Simulation summary

Within DFT-r2SCAN, ZrIrCu₄ (No. 216) is found to have a formation enthalpy of -0.30 eV/atom. Within DFT-r2SCAN, MgZrRh (No. 62) is found to have a formation enthalpy of -0.58 eV/atom. La₂NiAl (No. 160) was studied in DFT-r2SCAN, where its formation enthalpy equals -0.31 eV/atom. Within DFT-r2SCAN, Y₂Ru₃Ga₄ (No. 69) is found to have a formation enthalpy of -0.46 eV/atom. Within DFT-r2SCAN, CuGa₅ (No. 65) is found to have a formation enthalpy of 0.08 eV/atom. Sn₅BiSb₄ (No. 139) was studied in r2SCAN+rVV10, where its formation enthalpy equals 0.01 eV/atom. Within r2SCAN+rVV10, Zr₂TiTe₄ (No. 12) is found to have a formation enthalpy of -1.02 eV/atom. Within r2SCAN+U, MgTi₂₃O₄₀ (No. 8) is found to have a formation enthalpy of -3.23 eV/atom.